the reaction NH3* + Cl* → NH2* + HCl* on Mo(110) precovered with 8.9 Cl per nm², 1.12 nm² cell by harmonic transition-state theory on rev-vdW-DF2 (remark: this method missed its lab check on clean surfaces' barriers; the layer rearranges into a higher form than its reference, and a lower one may exist; the barrier may be too high, as the path starts above the reactants' lowest state) => log10 of the forward rate constant in s⁻¹ (200 °C, per site at unit coverages) 3.2, log10 of the forward rate constant in s⁻¹ (300 °C, per site at unit coverages) 5.0, log10 of the forward rate constant in s⁻¹ (400 °C, per site at unit coverages) 6.2
reaction AlH2(Me-amd)* → AlH(Me-amd)* + H* on Ru(0001), Me-amd: N,N'-dimethylacetamidinate by harmonic transition-state theory on r2SCAN+rVV10//rev-vdW-DF2 (remark: the same calculation in rev-vdW-DF2 missed its lab check on barriers) => log10 of the forward rate constant in s⁻¹ (200 °C) 13.0, log10 of the forward rate constant in s⁻¹ (300 °C) 13.0, log10 of the forward rate constant in s⁻¹ (400 °C) 13.1, log10 of the backward rate constant in s⁻¹ (300 °C, per site at unit coverages) 12.5, log10 of the reaction probability per collision from the gas (300 °C) 0.0